r²SCAN run on TaNb5InSn [Pmm2] finished: mean atomic volume = 18.7 A^3/atom
r²SCAN+D4 run on C12H11BNF3 [P1] finished: G = 3 GPa, Young modulus = 8 GPa